DFT results

Calculations on ordered Sn<sub>0.2</sub>Ge<sub>0.1</sub>Si<sub>0.7</sub> in R3m with WC (remark: doubtful: it includes the strain energy of another functional's geometry) yield a formation energy per atom of 0.12 eV/atom.
Calculations on Au<sub>2</sub>CuSbSe<sub>4</sub> in I-42m with PBEsol+D3 (remark: doubtful: it includes the strain energy of another functional's geometry) yield a formation energy per atom of 0.04 eV/atom.